orthorhombic Pt₃Co (space group Pmmm, no. 47) by r²SCAN => formation energy -0.1 eV/atom
cubic Co₄NiS₈ (space group F4̄3m, no. 216) by r²SCAN => formation energy -0.5 eV/atom
KBe2ScF8 (space group C2/m) by r²SCAN => formation energy -3.7 eV/atom
Sr2Pd3ZnGa4 (space group P-4m2) by r²SCAN => formation energy -0.7 eV/atom